DFT results

1. Ta$_8$B$_{11}$ (Cmcm), (131) slab: r²SCAN surface energy γ 2.79 J/m^2
2. lead-tin yellow type I (Pb$_2$SnO$_4$) (P4$_2$/mbc), (110) slab: r²SCAN+rVV10 surface energy γ 0.50 J/m^2
3. MoCoP (Pnma), (012) slab: r²SCAN surface energy γ 2.36 J/m^2
4. ZrTaTc$_2$ (Fm$\bar{3}$m), (211) slab: r²SCAN surface energy γ 2.92 J/m^2
5. ZrIn (P4/mmm), (101) slab: r²SCAN surface energy γ 1.34 J/m^2
6. fcc platinum, (100) slab: r²SCAN surface energy γ 2.09 J/m^2 [lab value: Pt (Fm-3m): mean surface energy 2.28 J/m² (at the melting point)]
7. LiGe$_2$N$_3$ (Cmc2$_1$), (010) slab: r²SCAN surface energy γ 1.65 J/m^2
8. Zr$_2$Ti$_3$Si$_4$ (P2$_1$/c), (110) slab: r²SCAN surface energy γ 2.20 J/m^2
9. Ba$_3$Sn$_2$ (R$\bar{3}$), (0001) slab: r²SCAN surface energy γ 0.41 J/m^2
10. In$_2$V$_2$O$_7$ (C2/m), (010) slab: r²SCAN surface energy γ 0.80 J/m^2
11. Cs$_3$Tb$_2$Br$_9$ (R$\bar{3}$c), (0001) slab: r²SCAN+rVV10 surface energy γ 0.24 J/m^2
12. rutile germanium(IV) oxide, (310) slab: r²SCAN surface energy γ 1.41 J/m^2
13. Ta$_6$Nb$_3$Ru (P2$_1$/m), (31$\bar{1}$) slab: r²SCAN surface energy γ 2.52 J/m^2
14. SmNi2Sn2 (P4/nmm), (101) surface, no spin: r²SCAN surface energy γ 1.27 J/m^2
15. Sc$_5$Ru$_3$ (P6$_3$/mcm), (0001) slab: r²SCAN surface energy γ 1.36 J/m^2
16. Sc$_3$Ge$_2$ (P4/mbm), (310) slab: r²SCAN surface energy γ 1.42 J/m^2
17. Be$_8$Sn$_8$SbAs$_{12}$P$_3$ (C2), (221) slab: r²SCAN (remark: may be polar) surface energy γ 0.87 J/m^2
18. Hf$_3$Se (Cmcm), (112) slab: r²SCAN+rVV10 surface energy γ 1.89 J/m^2
19. LaSi2P6 (Cmc21), (010) surface: r²SCAN surface energy γ 0.78 J/m^2
20. Mg$_4$ZnSe$_5$ (R3m), (11$\bar{2}$0) slab: r²SCAN+rVV10 surface energy γ 0.60 J/m^2
21. SrZr$_5$O$_{11}$ (P2$_1$/c), (001) slab: r²SCAN surface energy γ 1.17 J/m^2
22. ZrMnSi (Pnma), (013) slab: r²SCAN surface energy γ 2.14 J/m^2
23. Ag$_2$CdGeTe$_3$Se (P1), (010) slab: r²SCAN+rVV10 surface energy γ 0.38 J/m^2
24. Ti$_4$Cd$_2$N (Fd$\bar{3}$m), (210) slab: r²SCAN+rVV10 surface energy γ 1.66 J/m^2